Simulation summary

r2SCAN predicts that KAgZnO2 (C2/m) has a mean atomic volume of 16 Å³/atom.